Q: What does HSE06-D3(BJ)//r²SCAN+rVV10 give for the reaction SiH2Br2(g) → SiH2Br* + Br* (dissociative adsorption; the two halves go to the two atoms of one dimer) at whichever two nearby dimer atoms give the lowest path (bare Si and bare Si) on clean Si(001)-2×1 (2.36 nm² cell) (remark: not checked against measurements)?
A: The adsorption energy before reaction, E(adsorbed) − E(separated) is -0.76 eV and the E(product) − E(separated reactants) is -2.79 eV.

Q: What does HSE06-D3(BJ)//r²SCAN+rVV10 give for the etch step (*O)3Si(OH) + HBr(g) → (*O)3SiBr + H2O(g) (HBr replacing OH) on OH-covered SiO2 (101) surface (α-cristobalite model) with 4.9 (Si-O)3Si-OH groups per nm² (1.63 nm² cell) (remark: not checked against measurements)?
A: The E_ads of the reactant prior to reaction (more negative = stronger binding) is -0.42 eV, the net reaction energy including product desorption, relative to the separated reactants is 0.21 eV, the energy of the separated products relative to the separated reactants, at the most favourable site found is 0.12 eV, the energy of reaction from the isolated reactants to the adsorbed products, without desorption is -0.36 eV and the energy to desorb the gaseous product is 0.57 eV.

Task: estimate the HSE06-D3(BJ)//r²SCAN+rVV10 with a ωB97M-V cluster correction result for the reaction GeCl2(g) → GeCl2* (addition to dangling bonds; the Ge atom bridges the two sites) at two bonded surface atoms (bare Ge and bare Ge) on Si(110) surface with all other surface sites capped by H (1.25 nm² cell) (remark: not checked against measurements; one of the step's bonds has already formed).
Answer: adsorption energy before reaction, E(adsorbed) − E(separated) -0.80 eV

Q: What does rev-vdW-DF2//r²SCAN+rVV10 give for the reaction SiCl2(g) → SiCl2* (addition to dangling bonds; one Si atom bonds to the bare site) at a bare C atom at a step's edge on otherwise H-terminated 4H-SiC(0001) with bilayer steps (a neighbouring C bears H, 2.62 nm² cell) (remark: not checked against measurements)?
A: The adsorption energy before reaction, E(adsorbed) − E(separated) is -0.36 eV and the E(product) − E(separated reactants) is -1.53 eV.

Task: estimate the rev-vdW-DF2//r²SCAN+rVV10 result for the reaction N-SiH2(NHtBu)* + NH3 → N-SiH2(NH2)* + tBuNH2 (co-reactant's ligand exchange; following N-H* + SiH2(NHtBu)2 → N-SiH2(NHtBu)* + tBuNH2; the grafted Si is bonded to one NH of the surface) on beta-Si3N4 (0001) surface, 6.0 NH2/nm² + 6.0 NH/nm² (1.50 nm² cell) (remark: not checked against measurements).
Answer: adsorption energy before reaction, E(adsorbed) − E(separated) -0.35 eV, overall reaction energy, from separated reactants to separated products 0.08 eV, energy of reaction from isolated reactants to adsorbed products, before any product desorbs -0.43 eV and desorption energy of the volatile product 0.52 eV